Computed values

Zr6PdBi2 intermetallic [P31m]
functional: PBEsol
density of states within about 0.4 eV of the Fermi energy: 0.773 states/eV per atom